compound  symmetry  system  theory  remark  result
dissociation of adsorbed SiFCH₃ into adsorbed SiCH₃ and F on Ir(111)  -  -  r²SCAN+rVV10//rev-vdW-DF2  not checked against measurements  reaction energy (each species adsorbed separately) 1.02 eV
amorphous SiO2 with 4.1 OH per nm²  -  O atom (in a molecule with no bond to the surface; bonded to C and Si; accepting an H bond from O; one of 2 alike) of intact adsorbed SiPh(OMe)3, coverage 0.69 per nm²  r²SCAN+rVV10  one small patch, and a learned potential made the glass; the surface is metastable, as it has a lower form  bond length O-C 1.43 Å; bond length O-Si 1.65 Å; hydrogen-bond length from H to its acceptor (accepted from O) 1.71 Å; height above the adsorbate-free surface's top heavy atom 0.3 Å
Ti vacancy on the Si/Ti-terminated (101̄0) surface of Mn₅Si₃-type Ti₅Si₃  -  ideal cut, lowest-energy termination  PBEsol  not checked against measurements  effective formation energy (against the bulk, stoichiometric crystal at 300 °C) 1.77 eV
La2PI2  P-3m1  r2SCAN structure  HSE06 + Boltzmann transport with a constant mean free path  the same calculation in r2SCAN missed its lab check; without dispersion, so weakly bound layers or chains may lie too far apart; so anisotropic that a polycrystal's value can lie far from the mean; numerically unsure, as it hardly conducts in one direction  apparent carrier density from the size of the mean Hall coefficient at 295 K 0.870 ×10²² cm⁻³
a-InGaZnO (In:Ga:Zn = 1:3:6)  -  Zn atom (bonded to 4 O at 1.89 to 2.32 Å), defect-free, quenched sample 2  HSE06 on r²SCAN geometries  such values missed their lab check; a learned potential made the glass  quadrupole coupling C_Q of ⁶⁷Zn 35.3 MHz
the aqueous equilibrium [Sn(H2PO4)(H2O)4]⁺ ⇌ [Sn(HPO4)(H2O)3] + H2O + H⁺  -  ligand, in any protonation state: phosphate  r²SCAN-D4/SMD//B3LYP-D4 with 12 explicit outer waters  the same calculation in ωB97M-V/SMD missed its lab check; the method's mean absolute error on like measurements is 2.6 log units  pKa at 25 °C -0.5
surface-hydroxylated m-HfO₂(1̄11) (2.3 OH_t and 2.3 OH_br per nm²)  -  Cl atom (bonded to Hf of the surface; accepting an H bond from O) of reacted Si(nPr)Cl3 (split into C3H7Cl2Si (on Hf and O) and Cl (on Hf)), coverage 0.76 per nm²  r²SCAN+rVV10  other products may be lower  bond length Cl-Hf (to the surface) 2.48 Å; hydrogen-bond length from H to its acceptor (accepted from O) 2.31 Å; height above the adsorbate-free surface's top heavy atom 0.9 Å
rhombohedral indium gallium zinc oxide  R3m  indium-site sodium (Na_In)  DD-RSH-CAM  -  distance from the Na atom to its nearest neighbour, O (charge 0) 2.20 Å; displacement of the Na atom from the lattice site (charge 0) 0.28 Å; distance from the Na atom to its nearest neighbour, O (charge -1) 2.26 Å; displacement of the Na atom from the lattice site (charge -1) 0.11 Å; distance from the Na atom to its nearest neighbour, O (charge -2) 2.36 Å; displacement of the Na atom from the lattice site (charge -2) 0.01 Å
gas-phase electron-impact dissociative ionization e + TeHCl → TeCl⁺ + H + 2e  -  -  B2GP-PLYP-D3(BJ)//ωB97X-D3(BJ)  not checked against measurements  thermochemical threshold energy at 0 K 11.29 eV
HfZrO4  Cmmm  Ti on Hf's site, in the growth that favours it most, with chemical potentials relative to the elements of -7.8 eV for Ti and -9.21 eV for Hf  r²SCAN with HSE06 band edges  the host itself is unstable; the chemical potentials are unsure; the defect may not keep this charge in a larger cell; not checked against measurements  formation energy with Fermi level at valence band top (charge -4) 19.88 eV
a free-standing (-111) film of 6 cation layers cut from monoclinic (P21/c) Hf0.5Zr0.5O2  -  Hf and Zr in alternate planes, bare, doped with 2 Y for Hf and 1 O vacancy per 44 Å² cell, dopants in the middle layers  one-shot HSE06 on r²SCAN+rVV10 orbitals and geometries  not checked against measurements; the k-mesh can miss a band edge  ionisation energy (face with the higher vacuum level) 7.64 eV; ionisation energy (face with the lower vacuum level) 7.22 eV; electron affinity (face with the higher vacuum level) 2.98 eV; electron affinity (face with the lower vacuum level) 2.57 eV; theoretical band gap (counting any surface states) 4.65 eV
amorphous In-Zn-O with In:Zn = 1:2  -  In atom (with a share of the trapped electrons; neighbours O at 2.14, 2.19, 2.31 and 2.33 Å; nearest metal Zn at 2.87 Å; 5.55 Å from the defect) at interstitial H (charge -1; as a hydroxyl; nearest metals Zn at 2.4 Å, Zn at 2.5 Å, In at 2.6 Å, In at 2.6 Å and In at 2.8 Å)  r²SCAN ΔSCF  not checked against measurements; a learned potential made the glass; it may ionize in a larger cell; metals trap two of the electrons, and in HSE06 such forms are almost never as stable as charge +1; includes a lasting rearrangement of the glass; without the cell's charged background, about 0.2 eV higher per unit of positive charge  core-level In 3d binding-energy shift (relative to its element's mean in the defect-free film) -0.46 eV